{"formula": "LaIn2O4I", "sg": "P4/mmm, tetragonal", "xc": "MACE-MPA-0 (machine-learned potential)", "remark": "doubtful: the cell is unstable against strain in DFT", "elastic tensor component C11 [GPa]": 176.5, "elastic tensor component C12 [GPa]": 71.95, "elastic tensor component C13 [GPa]": 33.13, "elastic tensor component C33 [GPa]": 94.25, "elastic tensor component C44 [GPa]": -18.65}
{"formula": "ordered Sn1.5Si0.5C3", "sg": "R3m, rhombohedral", "xc": "PET-OMat-S (machine-learned potential)", "elastic tensor component C11 [GPa]": -113.3, "elastic tensor component C12 [GPa]": 426.7, "elastic tensor component C13 [GPa]": 63.68, "elastic tensor component C33 [GPa]": 334.8, "elastic tensor component C44 [GPa]": 25.30}
{"formula": "TiTaSi", "sg": "P4/nmm, tetragonal", "xc": "PET-OMAD-S (machine-learned potential)", "remark": "doubtful: the cell is unstable against strain in DFT", "elastic tensor component C11 [GPa]": 164.5, "elastic tensor component C12 [GPa]": 188.0, "elastic tensor component C13 [GPa]": 86.76, "elastic tensor component C33 [GPa]": 322.7, "elastic tensor component C44 [GPa]": 61.10}
{"formula": "GaSb3N3As", "sg": "P3m1, trigonal", "xc": "BEEF-vdW", "remark": "doubtful: the cell is unstable against strain in DFT", "elastic tensor component C11 [GPa]": 73.45, "elastic tensor component C12 [GPa]": 43.77, "elastic tensor component C13 [GPa]": 13.07, "elastic tensor component C33 [GPa]": 26.02, "elastic tensor component C44 [GPa]": -27.16}
{"formula": "Ba2MgO3", "sg": "P-3m1, trigonal", "xc": "GGA-PBEsol", "remark": "doubtful: the cell is unstable against strain in DFT", "elastic tensor component C11 [GPa]": 90.62, "elastic tensor component C12 [GPa]": 96.75, "elastic tensor component C13 [GPa]": 61.06, "elastic tensor component C33 [GPa]": 176.3, "elastic tensor component C44 [GPa]": 46.07}
{"formula": "LuTa2Ge2", "sg": "I4/mmm, tetragonal", "xc": "MACE-MPA-0 (machine-learned potential)", "elastic tensor component C11 [GPa]": 152.5, "elastic tensor component C12 [GPa]": 173.9, "elastic tensor component C13 [GPa]": 101.8, "elastic tensor component C33 [GPa]": 239.5, "elastic tensor component C44 [GPa]": 62.74}
{"formula": "IrZnCuGa", "sg": "F-43m, cubic", "xc": "PET-OMAD-S (machine-learned potential)", "remark": "doubtful: the cell is unstable against strain in DFT", "elastic tensor component C11 [GPa]": 161.0, "elastic tensor component C12 [GPa]": 176.6, "elastic tensor component C44 [GPa]": 87.03}
{"formula": "KHBr2", "sg": "P63/mmc, hexagonal", "xc": "PET-OMat-S+D3(BJ) (machine-learned potential)", "elastic tensor component C11 [GPa]": 11.99, "elastic tensor component C12 [GPa]": 8.47, "elastic tensor component C13 [GPa]": 10.37, "elastic tensor component C33 [GPa]": 22.53, "elastic tensor component C44 [GPa]": 0.15}
{"formula": "TiIrCu", "sg": "I4mm", "xc": "GGA-PBEsol", "remark": "doubtful: the cell is unstable against strain in DFT", "elastic tensor component C11 [GPa]": 191.0, "elastic tensor component C12 [GPa]": 262.5, "elastic tensor component C13 [GPa]": 163.7, "elastic tensor component C33 [GPa]": 325.6, "elastic tensor component C44 [GPa]": 103.5}
{"formula": "BaSr2Ga4O9", "sg": "R32, rhombohedral", "xc": "MACE-MPA-0+D3(BJ) (machine-learned potential)", "remark": "doubtful: the cell is unstable against strain in DFT", "elastic tensor component C11 [GPa]": 142.2, "elastic tensor component C12 [GPa]": 223.4, "elastic tensor component C13 [GPa]": 39.18, "elastic tensor component C33 [GPa]": 313.0, "elastic tensor component C44 [GPa]": -557.0}
{"formula": "GeRu2O6", "sg": "P-31m", "xc": "SevenNet-l3i5 (machine-learned potential)", "remark": "doubtful: the cell is unstable against strain in DFT", "elastic tensor component C11 [GPa]": -2341, "elastic tensor component C12 [GPa]": 2821, "elastic tensor component C13 [GPa]": 198.6, "elastic tensor component C33 [GPa]": 315.8, "elastic tensor component C44 [GPa]": 26.37}
{"formula": "Co4NiPd3Si4", "sg": "I-42m, tetragonal", "xc": "r2SCAN meta-GGA", "remark": "doubtful", "elastic tensor component C11 [GPa]": 161.8, "elastic tensor component C12 [GPa]": 33.44, "elastic tensor component C13 [GPa]": 56.34, "elastic tensor component C33 [GPa]": 264.7, "elastic tensor component C44 [GPa]": 41.40}
{"formula": "Pt7Au", "sg": "Fm-3m", "xc": "GFN1-xTB (tight binding)", "elastic tensor component C11 [GPa]": 184.6, "elastic tensor component C12 [GPa]": 190.3, "elastic tensor component C44 [GPa]": -13.64}
{"formula": "bismuth orthoniobate", "sg": "I41/a, tetragonal", "xc": "MACE-MPA-0 (machine-learned potential)", "remark": "doubtful: the cell is unstable against strain in DFT", "elastic tensor component C11 [GPa]": 203.8, "elastic tensor component C12 [GPa]": 114.3, "elastic tensor component C13 [GPa]": 79.69, "elastic tensor component C33 [GPa]": 189.4, "elastic tensor component C44 [GPa]": 26.20}
{"formula": "InSnBi", "sg": "F-43m, cubic", "xc": "PET-OMAD-S (machine-learned potential)", "elastic tensor component C11 [GPa]": 41.76, "elastic tensor component C12 [GPa]": 44.06, "elastic tensor component C44 [GPa]": -2.60}
{"formula": "LiICl2", "sg": "P63/mmc, hexagonal", "xc": "PET-OMat-S (machine-learned potential)", "remark": "doubtful: the cell is unstable against strain in DFT", "elastic tensor component C11 [GPa]": 19.22, "elastic tensor component C12 [GPa]": 10.87, "elastic tensor component C13 [GPa]": 11.52, "elastic tensor component C33 [GPa]": 85.15, "elastic tensor component C44 [GPa]": -0.04}
{"formula": "Ti2NbZn3", "sg": "P4/mmm, tetragonal", "xc": "SevenNet-0 (machine-learned potential)", "elastic tensor component C11 [GPa]": 150.9, "elastic tensor component C12 [GPa]": 151.0, "elastic tensor component C13 [GPa]": 132.4, "elastic tensor component C33 [GPa]": 191.2, "elastic tensor component C44 [GPa]": 56.52}
{"formula": "NiZrF6", "sg": "R-3, rhombohedral", "xc": "SevenNet-0 (machine-learned potential)", "elastic tensor component C11 [GPa]": 21.93, "elastic tensor component C12 [GPa]": -22.97, "elastic tensor component C13 [GPa]": 2.29, "elastic tensor component C33 [GPa]": 43.55, "elastic tensor component C44 [GPa]": 22.99}
{"formula": "Zr2P2S", "sg": "I4/mmm", "xc": "GGA-PBEsol", "remark": "doubtful: the cell is unstable against strain in DFT", "elastic tensor component C11 [GPa]": 74.68, "elastic tensor component C12 [GPa]": 122.7, "elastic tensor component C13 [GPa]": 46.88, "elastic tensor component C33 [GPa]": 59.85, "elastic tensor component C44 [GPa]": 9.55}
{"formula": "WPd2", "sg": "I4/mmm, tetragonal", "xc": "GGA-PBEsol", "remark": "doubtful: the cell is unstable against strain in DFT", "elastic tensor component C11 [GPa]": 231.7, "elastic tensor component C12 [GPa]": 344.7, "elastic tensor component C13 [GPa]": 192.9, "elastic tensor component C33 [GPa]": 459.2, "elastic tensor component C44 [GPa]": 117.4}
{"formula": "Nb3Ru4Mo", "sg": "P4/mmm, tetragonal", "xc": "GGA-PBEsol", "remark": "doubtful: the cell is unstable against strain in DFT", "elastic tensor component C11 [GPa]": 172.8, "elastic tensor component C12 [GPa]": 392.0, "elastic tensor component C13 [GPa]": 203.8, "elastic tensor component C33 [GPa]": 392.9, "elastic tensor component C44 [GPa]": 82.27}
{"formula": "Na2ZnSiTe4", "sg": "I-4, tetragonal", "xc": "PET-OMAD-S (machine-learned potential)", "elastic tensor component C11 [GPa]": 43.79, "elastic tensor component C12 [GPa]": 20.77, "elastic tensor component C13 [GPa]": 20.08, "elastic tensor component C33 [GPa]": 17.22, "elastic tensor component C44 [GPa]": 10.02}
{"formula": "K2AgPO4", "sg": "I-42m, tetragonal", "xc": "GGA-PBEsol", "remark": "doubtful: the cell is unstable against strain in DFT", "elastic tensor component C11 [GPa]": 65.98, "elastic tensor component C12 [GPa]": 48.90, "elastic tensor component C13 [GPa]": 40.32, "elastic tensor component C33 [GPa]": 111.2, "elastic tensor component C44 [GPa]": -9.37}
{"formula": "TaAg2Al3", "sg": "P4mm, tetragonal", "xc": "SOGGA11", "remark": "doubtful: the cell is unstable against strain in DFT", "elastic tensor component C11 [GPa]": 183.5, "elastic tensor component C12 [GPa]": 56.91, "elastic tensor component C13 [GPa]": 51.27, "elastic tensor component C33 [GPa]": 122.5, "elastic tensor component C44 [GPa]": -45.08}
{"formula": "Au2PdCuIn2", "sg": "P-4m2, tetragonal", "xc": "SevenNet-l3i5 (machine-learned potential)", "elastic tensor component C11 [GPa]": 81.19, "elastic tensor component C12 [GPa]": 90.89, "elastic tensor component C13 [GPa]": 75.66, "elastic tensor component C33 [GPa]": 109.1, "elastic tensor component C44 [GPa]": 23.91}
{"formula": "Ba4C3F", "sg": "Pm-3m, cubic", "xc": "GGA-PBEsol", "remark": "doubtful: the cell is unstable against strain in DFT", "elastic tensor component C11 [GPa]": 8.09, "elastic tensor component C12 [GPa]": 68.34, "elastic tensor component C44 [GPa]": 21.59}
{"formula": "Ba4NiZn", "sg": "P4/mmm, tetragonal", "xc": "PET-OMat-S (machine-learned potential)", "elastic tensor component C11 [GPa]": 37.22, "elastic tensor component C12 [GPa]": 6.51, "elastic tensor component C13 [GPa]": 6.65, "elastic tensor component C33 [GPa]": 25.82, "elastic tensor component C44 [GPa]": -0.33}
{"formula": "CaMgRh2N2", "sg": "P4/mmm", "xc": "PET-OMAD-S (machine-learned potential)", "elastic tensor component C11 [GPa]": 179.3, "elastic tensor component C12 [GPa]": 15.83, "elastic tensor component C13 [GPa]": 100.8, "elastic tensor component C33 [GPa]": 559.9, "elastic tensor component C44 [GPa]": 49.46}
{"formula": "PtNiAl2", "sg": "Fm-3m", "xc": "EAM (force field)", "elastic tensor component C11 [GPa]": 82.62, "elastic tensor component C12 [GPa]": 126.1, "elastic tensor component C44 [GPa]": 45.32}
{"formula": "CoRh4Ti5", "sg": "P4/mmm, tetragonal", "xc": "PET-OMat-S (machine-learned potential)", "remark": "doubtful: the cell is unstable against strain in DFT", "elastic tensor component C11 [GPa]": 149.0, "elastic tensor component C12 [GPa]": 219.9, "elastic tensor component C13 [GPa]": 156.5, "elastic tensor component C33 [GPa]": 205.2, "elastic tensor component C44 [GPa]": 51.00}
{"formula": "YCu5As", "sg": "P4/mmm, tetragonal", "xc": "MACE-MPA-0 (machine-learned potential)", "elastic tensor component C11 [GPa]": 91.66, "elastic tensor component C12 [GPa]": 97.35, "elastic tensor component C13 [GPa]": 73.93, "elastic tensor component C33 [GPa]": 91.90, "elastic tensor component C44 [GPa]": -11.35}
{"formula": "Mo5Ru3", "sg": "P4/mmm, tetragonal", "xc": "MACE-MPA-0 (machine-learned potential)", "elastic tensor component C11 [GPa]": 225.4, "elastic tensor component C12 [GPa]": 313.7, "elastic tensor component C13 [GPa]": 250.2, "elastic tensor component C33 [GPa]": 356.8, "elastic tensor component C44 [GPa]": 61.02}